With HSE06 hybrid DFT, we obtain for the (112̄0) Ti₂RhC surface in R3̄m, rhombohedral (8.9 Å film) a DOS near E_F (about ±0.2 eV) of 0.362 states/eV per atom.

Calculations on ZrWGe in Pnma with r2SCAN meta-GGA yield an atomic volume of 17.5 Å3/atom.

With BEEF-vdW, we obtain for the (101̄0) TaNiSi surface in P6̄2m, hexagonal (5.3 Å film) a work function of 4.19 eV.

Calculations on a neutral tellurium vacancy defect (VTe) (site 3 of 5) in Pb₂Sn₈Se₅Te₅ in P1, triclinic (40-atom cell) with HSE12s (remark: doubtful) yield a computed widest band gap in the vicinity of the Fermi level of 0.415 eV and a computed HOMO-LUMO energy gap ΔE_HL of 0.415 eV.

With vdW-DF3-opt2, we obtain for a substitutional silicon dopant (SiTi) (11-fold site) in ω-Ti (1 in 36) a DOS near E_F (about ±0.4 eV) of 1.213 states/eV per atom.

With PBEsol+DMFT, we obtain for ScBiFe₂O₆ in Amm2, orthorhombic (remark: not the ground state) a highest long-lived on-site d-electron moment in the paramagnetic (PM) phase of 4.683 μB and a max. d-shell μ_inst of 4.713 μB.

With r²SCAN+rVV10, we obtain for Mg substituting for Co in CoPO4 in Pnma (1 in 8) (remark: not the ground state) a net spin magnetic moment per cell of 29 μB and a maximum local spin moment of 3.095 μB.

With MEAM (force field), we obtain for the (110) Ni₈Cu surface in I4/mmm, tetragonal (15.6 Å film) a γ_surf of 1.92 J/m².

With r2SCAN meta-GGA, we obtain for titanium-site tungsten (WTi) in Ti₂Ga in I4/mmm, tetragonal (1 in 18) a DOS near E_F (about ±0.4 eV) of 0.733 states/eV per atom.

With r²SCAN+SOC, we obtain for the (101̄0) Y₂ZrIr₃ surface in P6₃/mmc, hexagonal (9.8 Å film) a work function of 3.45 eV.

With HSE06 hybrid DFT, we obtain for ZrTiO₄ in Cm, monoclinic an atomic volume of 13.3 Å3/atom.

Calculations on the (010) Pu surface in Fddd, orthorhombic (4.1 Å film) with optB86b-vdW (remark: doubtful: it includes the strain energy of another functional's geometry) yield a γ_surf of 2.44 J/m².

Calculations on bromine-site tellurium (TeBr) (site 1 of 2) in Tl₂ReBr₆ in C2/m, monoclinic (1 in 24) with rVV10 (remark: not the ground state; doubtful: the cell isn't fully relaxed) yield an energy of substitution of 1.78 eV.

With r²SCAN+SOC, we obtain for Zr₆AlO in R3̄, rhombohedral a DOS near E_F (about ±0.2 eV) of 0.811 states/eV per atom.

Calculations on the (001) Zr₂Si surface in I4/mmm, tetragonal (7.6 Å film) with mTASK yield a work function of 2.19 eV.

With HSE06@PBE, we obtain for Li₂SiO₃ in Cmc2₁, orthorhombic a computed widest band gap in the vicinity of the Fermi level of 7.178 eV and a computed HOMO-LUMO energy gap ΔE_HL of 7.178 eV.